First-principles data

PBE0-D3(BJ) gives the gas-phase reaction Cu(iPr-amd) → Cu + iPr-amd (iPr-amd: N,N'-diisopropylacetamidinato) a min. d(Cu-N) to the dissociating ligand, reactant structure of 1.995 Å, a longest Cu-N contact to the leaving ligand before dissociation, in the reactant of 2.003 Å, a total WMBO to the leaving ligand of 0.69, a Bader charge of the leaving ligand in the reactant of -0.56 e and an electronic dissociation energy to frozen fragments of 280 kJ/mol.
PBE0-D3(BJ) gives the gas-phase reaction Cu(Me-amd) → Cu + Me-amd (Me-amd: N,N'-dimethylacetamidinato) a min. d(Cu-N) to the dissociating ligand, reactant structure of 1.998 Å, a longest Cu-N contact to the leaving ligand before dissociation, in the reactant of 2.003 Å, a total WMBO to the leaving ligand of 0.68, a Bader charge of the leaving ligand in the reactant of -0.57 e and an electronic dissociation energy to frozen fragments of 265 kJ/mol.